Computed values

crystal; symmetry; functional; net spin moment [Bohr magnetons per atom]
VFe5O8; C2/m; PBE+U; 0.36